Simulation summary

orthorhombic Ga3PdCe in Cmcm; DFT (r2SCAN); number of electrons in occupied 5d states per Ce atom: 2.1; occupied Ce 5d band center relative to the Fermi level: -2.54 eV; number of electrons in occupied 4f states per Ce atom: 1.2; occupied Ce 4f band center relative to the Fermi level: -0.40 eV; number of electrons in occupied 4d states per Pd atom: 9.2; occupied Pd 4d band center relative to the Fermi level: -3.63 eV
K3Ce2PaTe6 in C2/m; r²SCAN+rVV10; number of electrons in occupied 3p states per K atom: 6.0; occupied K 3p band center relative to the Fermi level: -15.32 eV; number of electrons in occupied 5d states per Ce atom: 1.8; number of electrons in occupied 4f states per Ce atom: 1.3; occupied Ce 4f band center relative to the Fermi level: -0.90 eV; number of electrons in occupied 6d states per Pa atom: 2.3
LaNi2GaN in Cmcm; DFT (r2SCAN); number of electrons in occupied 5d states per La atom: 1.9; occupied La 5d band center relative to the Fermi level: -2.83 eV; number of electrons in occupied 4f states per La atom: 0.2; occupied La 4f band center relative to the Fermi level: -2.00 eV; number of electrons in occupied 3d states per Ni atom: 8.7; occupied Ni 3d band center relative to the Fermi level: -1.85 eV
tetragonal ordered Mg2.5Zn0.5In4 in I-4; DFT (r2SCAN); number of electrons in occupied 3d states per Zn atom: 10; occupied Zn 3d band center relative to the Fermi level: -7.68 eV; number of electrons in occupied 5s states per In atom: 1.4; occupied In 5s band center relative to the Fermi level: -5.24 eV; number of electrons in occupied 5p states per In atom: 2.5; occupied In 5p band center relative to the Fermi level: -2.93 eV
Sc2HfRh3Ge3 in Amm2; DFT (r2SCAN); number of electrons in occupied 3d states per Sc atom: 1.8; occupied Sc 3d band center relative to the Fermi level: -2.36 eV; number of electrons in occupied 5d states per Hf atom: 3.0; occupied Hf 5d band center relative to the Fermi level: -2.82 eV; number of electrons in occupied 4d states per Rh atom: 8.3; occupied Rh 4d band center relative to the Fermi level: -2.98 eV
pyrochlore In2Pt2O7; DFT (r2SCAN); number of electrons in occupied 5d states per Pt atom: 7.6; barycentre of the filled part of the Pt 5d band referenced to the valence band edge E_v: -3.39 eV; number of electrons in occupied 5s states per In atom: 0.6; barycentre of the filled part of the In 5s band referenced to the valence band edge E_v: -4.98 eV; number of electrons in occupied 5p states per In atom: 0.7; barycentre of the filled part of the In 5p band referenced to the valence band edge E_v: -3.63 eV
tetragonal In2Pd5Sb in I4/mmm; DFT (r2SCAN); number of electrons in occupied 5s states per Sb atom: 1.6; occupied Sb 5s band center relative to the Fermi level: -9.82 eV; number of electrons in occupied 5p states per Sb atom: 3.2; occupied Sb 5p band center relative to the Fermi level: -4.24 eV
monoclinic Ir3La3Si in C2/m; DFT (r2SCAN); number of electrons in occupied 3p states per Si atom: 2.7; occupied Si 3p band center relative to the Fermi level: -3.92 eV
tetragonal V2MnRb2O7 in P4_2/mnm; r²SCAN+U; number of electrons in occupied 4p states per Rb atom: 6.0; barycentre of the filled part of the Rb 4p band referenced to the valence band edge E_v: -9.41 eV; number of electrons in occupied 3d states per Mn atom: 5.1; barycentre of the filled part of the Mn 3d band referenced to the valence band edge E_v: -2.04 eV; number of electrons in occupied 3d states per V atom: 2.9; barycentre of the filled part of the V 3d band referenced to the valence band edge E_v: -3.92 eV
orthorhombic OsSr2O5 in Pnma; DFT (r2SCAN); number of electrons in occupied 5d states per Os atom: 5.1; barycentre of the filled part of the Os 5d band referenced to the valence band edge E_v: -5.45 eV; number of electrons in occupied 2p states per O atom: 5.0; barycentre of the filled part of the O 2p band referenced to the valence band edge E_v: -3.64 eV
cubic SnTiNi2 in Fm-3m; DFT (r2SCAN); number of electrons in occupied 5p states per Sn atom: 3.3; occupied Sn 5p band center relative to the Fermi level: -4.20 eV
tetragonal ordered LaRh2Ga1.5Al0.5 in P-4m2; DFT (r2SCAN); number of electrons in occupied 4s states per Ga atom: 1.1; occupied Ga 4s band center relative to the Fermi level: -6.89 eV; number of electrons in occupied 4p states per Ga atom: 2.0; occupied Ga 4p band center relative to the Fermi level: -2.88 eV; number of electrons in occupied 3p states per Al atom: 1.8; occupied Al 3p band center relative to the Fermi level: -3.23 eV
orthorhombic ordered GeTe0.25Se0.75 in Pmn2_1; r²SCAN+rVV10; number of electrons in occupied 4s states per Ge atom: 1.9; barycentre of the filled part of the Ge 4s band referenced to the valence band edge E_v: -7.25 eV; number of electrons in occupied 4p states per Ge atom: 2.0; number of electrons in occupied 5s states per Te atom: 1.7; barycentre of the filled part of the Te 5s band referenced to the valence band edge E_v: -11.53 eV; number of electrons in occupied 5p states per Te atom: 4.1
orthorhombic PaCrO4 in Pbcn; r²SCAN+U; number of electrons in occupied 2p states per O atom: 4.7; barycentre of the filled part of the O 2p band referenced to the valence band edge E_v: -3.11 eV
tetragonal Ir3Ti2Zr in P4/mmm; DFT (r2SCAN); number of electrons in occupied 4d states per Zr atom: 3.1; occupied Zr 4d band center relative to the Fermi level: -2.56 eV; number of electrons in occupied 3d states per Ti atom: 2.8; occupied Ti 3d band center relative to the Fermi level: -3.42 eV; number of electrons in occupied 5d states per Ir atom: 7.9; occupied Ir 5d band center relative to the Fermi level: -3.80 eV
monoclinic Ga4Ag2Ba3 in C2/m; DFT (r2SCAN); number of electrons in occupied 4p states per Ga atom: 2.7; occupied Ga 4p band center relative to the Fermi level: -1.84 eV
monoclinic V3Ga2MgO8 in C2/m; r²SCAN+U; number of electrons in occupied 4s states per Ga atom: 0.5; occupied Ga 4s band center relative to the Fermi level: -8.62 eV; number of electrons in occupied 4p states per Ga atom: 0.8; occupied Ga 4p band center relative to the Fermi level: -6.69 eV; number of electrons in occupied 3d states per V atom: 3.2; occupied V 3d band center relative to the Fermi level: -2.78 eV
monoclinic CuCoLa4 in P2_1/m; DFT (r2SCAN); number of electrons in occupied 5d states per La atom: 2.3; occupied La 5d band center relative to the Fermi level: -1.36 eV; number of electrons in occupied 4f states per La atom: 0.2; occupied La 4f band center relative to the Fermi level: -1.22 eV; number of electrons in occupied 3d states per Co atom: 7.9; occupied Co 3d band center relative to the Fermi level: -1.64 eV
SrZr4Te8 in C2/m; r²SCAN+rVV10; number of electrons in occupied 4d states per Zr atom: 2.9; occupied Zr 4d band center relative to the Fermi level: -2.99 eV; number of electrons in occupied 5s states per Te atom: 1.8; occupied Te 5s band center relative to the Fermi level: -11.51 eV; number of electrons in occupied 5p states per Te atom: 4.5; occupied Te 5p band center relative to the Fermi level: -3.11 eV
monoclinic VFe2Te4 in C2/m; DFT (r2SCAN); number of electrons in occupied 5p states per Te atom: 4.5; occupied Te 5p band center relative to the Fermi level: -3.20 eV
trigonal ordered Sr0.5Ca0.5NiAs in P-3m1; DFT (r2SCAN); number of electrons in occupied 3d states per Ni atom: 9.0; occupied Ni 3d band center relative to the Fermi level: -1.48 eV; number of electrons in occupied 4s states per As atom: 1.7; occupied As 4s band center relative to the Fermi level: -11.06 eV; number of electrons in occupied 4p states per As atom: 4.4; occupied As 4p band center relative to the Fermi level: -3.09 eV
tetragonal SnAlZn2Sr in I4mm; DFT (r2SCAN); number of electrons in occupied 5p states per Sn atom: 3.8; occupied Sn 5p band center relative to the Fermi level: -2.50 eV
La2Pt3 in Cmce; DFT (r2SCAN); number of electrons in occupied 5d states per La atom: 2.1; occupied La 5d band center relative to the Fermi level: -3.03 eV; number of electrons in occupied 4f states per La atom: 0.2; occupied La 4f band center relative to the Fermi level: -2.66 eV; number of electrons in occupied 5d states per Pt atom: 8.9; occupied Pt 5d band center relative to the Fermi level: -3.53 eV
YAu2Si2 in I4/mmm; DFT (r2SCAN); number of electrons in occupied 4d states per Y atom: 2.2; occupied Y 4d band center relative to the Fermi level: -3.03 eV; number of electrons in occupied 5d states per Au atom: 9.6; occupied Au 5d band center relative to the Fermi level: -5.91 eV; number of electrons in occupied 3p states per Si atom: 3.2; occupied Si 3p band center relative to the Fermi level: -4.40 eV